DFT results

B4NP2As (space group Pm)
functional: r2SCAN
average first-shell bond length around the B site: 1.872 Å